DFT results

Task: estimate the DFT-r2SCAN result for an O atom (bonded to 2 In and 1 Ga; 2.72 Å from the defect) at an O vacancy holding two H (charge 0; as two H on metals; the missing O was bonded to 4 In; nearest metals In at 2.1 Å, In at 2.3 Å, In at 2.3 Å, In at 2.5 Å and Zn at 3.5 Å) in amorphous InGaZnO4 of low density (5.53 g/cm³) (remark: such values missed their lab check; a learned potential made the glass; the structure isn't a minimum in HSE06).
Answer: ¹⁷O C_Q 5.27 MHz and EFG asymmetry parameter η 0.19

Task: estimate the HSE06-D3//r2SCAN+rVV10 result for NH₃ on hydroxylated SrO-terminated tetragonal SrTiO₃(001) with 3.3 μ2-OH (Sr–OH–Sr) and 3.3 lattice OH per nm² (molecularly adsorbed at 0.83 per nm²) (remark: not checked against measurements; the real surface's reconstruction is left out; the surface is metastable, as it has a lower form).
Answer: energy of adsorption, negative when adsorption is favorable -0.66 eV

Q: What does r2SCAN+rVV10 give for tetrakis(dimethylamido)hafnium adsorbed on a full inhibitor layer of benzenethiol (bound by PhSH → C6H5S* + ½ H2; 5.4 per nm²), less one molecule per cell, on bare Cu(111) (1.48 nm² cell)?
A: The shortest N–H distance between the molecule and an inhibitor (N in the molecule, H in the inhibitor) is 2.56 Å, the precursor Hf height above the top non-hydrogen atom of the undisturbed layer is 4.0 Å and the total Bader charge of the adsorbed molecule is 0.01 e.

Q: What does r2SCAN+rVV10 give for a parallel bilayer of MoSe2 on WSe2 with its upper layer shifted 5/12 of the cell's long diagonal from AbA AbA stacking (sites lettered from the bottom, anions in capitals, strained to a common lattice, AbA BcB is at 1/3) (remark: not checked against measurements)?
A: The energy relative to AbA BcB stacking is 8.64 meV per unit cell, the perpendicular distance between facing atomic planes of neighbouring layers is 3.326 Å and the potential step ΔV (upper minus lower vacuum) is -63.5 mV.

Q: What does rev-vdW-DF2 give for the band of the O-H stretch of hydrogen-bonded OH bonded to three Al (one mode per cell) on amorphous Al₂O₃ slab bearing 7.2 OH per square nanometer of surface (cell area 1.1 nm²) (remark: such values missed their lab check in r2SCAN+rVV10; one small patch, and a learned potential made the glass)?
A: The band position (harmonic approximation) is 2054 cm-1.

Q: What does optB88-vdW//r2SCAN+rVV10 give for the reaction MoO2Cl2 → MoO2Cl* + Cl* at a full inhibitor layer of hexafluoroacetylacetone (enol) (bound by Hhfac → C5HO2F6* + ½ H2; 2.8 per nm²) on clean TiN(100) (1.78 nm² supercell) (remark: not checked against measurements; an unconfirmed saddle)?
A: The transition-state energy referenced to the reactants at infinite separation is 0.44 eV and the change in transition-state energy on inhibition, inhibited minus uninhibited, most favourable site on each surface is 3.92 eV.

Q: What does r2SCAN with HSE06 band edges give for a Sr(Si) center in diamond cubic Si [Fd3̄m, no. 227] (remark: not converged with the cell's size; a charge may not be stable)?
A: The zero-phonon line (ZPL) for hole capture at q = 0 is 0.58 eV.

Task: estimate the B2GP-PLYP-D3(BJ)//ωB97X-D3(BJ) result for dissociative ionization of gaseous Ga(CF₃)₃ by electron impact to give Ga(CF₃)₂ + CF₃⁺ + 2 e⁻ (remark: not checked against measurements).
Answer: thermodynamic threshold (T = 0 K) 11.98 eV

Q: What does r2SCAN-D4/SMD//B3LYP-D4 give for the aqueous cleavage of the Si-O bond of SiF3-OB(OH)3⁻ (a cluster model of borosilicate glass) by water (helped by H3PO4) (explicit solvation by 3 further H2O, 1 mol dm⁻³ etchant, associative mechanism as an alternative to the lowest route found) (remark: this method missed its lab check; rough, as a constrained structure stands in for a saddle)?
A: The ΔG‡ at 25 °C (maximum rise in G from the reactants or any prior minimum) is 23.2 kJ mol⁻¹.

Q: What does r2SCAN on r2SCAN+rVV10 geometries give for an N atom (bonded to 2 C and Zr) of intact adsorbed Zr(NMe2)4 on bare Ru(0001) (coverage 0.99 per nm²)?
A: The Bader charge on N in the ground state is -1.30 e.

Task: estimate the ωB97M-V without VV10//ωB97X-D3(BJ) result for gaseous Ga(allyl)2 (name: bis(allyl)gallium).
Answer: net dipole moment 0.10 D

Task: estimate the PBE0-D4//rev-vdW-DF2 result for solid Ga(C2H7N)H3 (C2H7N has SMILES CNC) (molecular crystal, space group C2/c, 4 formula units per primitive cell) (remark: the same calculation in rev-vdW-DF2 missed its lab check on differences between like compounds; melting and decomposition are ignored; this method overstates metal-organics' vapor pressures, on average over tenfold).
Answer: decadic logarithm of the saturation pressure p_sat in Pa at -25 °C -1.2, decadic logarithm of the saturation pressure p_sat in Pa at 25 °C 1.4, decadic logarithm of the saturation pressure p_sat in Pa at 75 °C 3.3 and sublimation temperature at 1 Torr vapor pressure 316 K